DFT results

Calculations on a sheet of Mo2 Nb1 O11 Ta1 in R3m, #160 (1L nanosheet) with LDA (remark: doubtful) yield an ionisation energy of 8.70 eV.
Calculations on In3 N1 P2(112̄0) surface in P3m1, #156 (3.9-Å-thick slab) with HSE06+D3(BJ) yield a CBM depth below vacuum of 3.46 eV.
With PBE+D3(BJ), we obtain for a sheet of In4 S1 Se3 in Cm, #8 (number of layers: 2) (remark: doubtful) an ionisation energy of 5.66 eV.
Calculations on aluminum-site silicon (Si_Al) (site 2 of 4) in Al4 As4 In1 Sb1 in Imm2, #44 (on 1 of 12 sublattice sites) with PBE (remark: doubtful: it includes the strain energy of another functional's geometry) yield a ΔE_sub of 1.62 eV.